First-principles data

AlIr5Mg2B2 in P4/mbm, neutral v_{Ir} (14-fold site), relative to the pure elements, supercell of 40 atoms by DFT-HSE06 (remark: doubtful: it includes the strain energy of another functional's geometry) → formation energy 2.47 eV